Computed values

Within r²SCAN, Nb5Ga13 (space group Cmmm) is found to have a formation energy from the elements of -0.36 eV per atom. sodium zinc tin sulfide (Na2ZnSnS4) (space group I-42m, tetragonal) was studied in r²SCAN+rVV10, where its formation energy from the elements equals -0.95 eV per atom.